Ru3CuAl4 (P4/mmm) | r2SCAN | lattice parameter a: 4.193 Å | cell length c: 5.994 Å
Ti3Ru8Al5 (I4mm), substitutional zinc impurity at the aluminum site (site 1 of 5), on 1 of 10 sublattice sites | r2SCAN | lattice parameter a: 4.259 Å | cell length c: 24.16 Å | average bond length at the dopant site (8 nearest neighbors): 2.620 Å | lattice volume change on a per-atom basis: -0.023 %
WMoS2Se2 (P2/m) | HSE06+D3 | lattice parameter a: 5.547 Å | unit-cell parameter b: 3.201 Å | cell length c: 12.84 Å | crystallographic density D_x: 7.311 g/cm3 | mean nearest-neighbour distance: 2.427 Å | conventional unit cell angle β: 90.01 deg
InBr2 (indium dibromide) (Pnna), substitutional gallium impurity at the indium site (4-fold site), on 1 of 16 sublattice sites | r2SCAN | lattice parameter a: 7.959 Å | unit-cell parameter b: 10.39 Å | cell length c: 10.51 Å | average bond length at the dopant site (4 nearest neighbors): 2.348 Å | lattice volume change on a per-atom basis: -0.603 %
Sr2Pd4CuSn3 (P-4m2), substitutional platinum impurity at the palladium site (site 1 of 3), on 1 of 16 sublattice sites | r2SCAN | lattice parameter a: 4.539 Å | cell length c: 10.77 Å | average bond length at the dopant site (4 nearest neighbors): 2.655 Å | lattice volume change on a per-atom basis: -0.015 %
beta-mercuric sulfide, substitutional phosphorus impurity at the sulfur site, on 1 of 16 sublattice sites | r2SCAN | lattice parameter a: 5.921 Å | average bond length at the dopant site (4 nearest neighbors): 2.445 Å | lattice volume change on a per-atom basis: -0.367 %
Pd2SbTe3 (P-3) | r2SCAN | lattice parameter a: 8.136 Å | cell length c: 5.154 Å
VPt4S3Se7 (Cm), substitutional bismuth impurity at the platinum site (site 4 of 4), 12.5% Bi-doped | rVV10 | lattice parameter a: 22.19 Å | unit-cell parameter b: 3.739 Å | cell length c: 8.386 Å | average bond length at the dopant site (6 nearest neighbors): 2.825 Å | lattice volume change on a per-atom basis: 3.588 %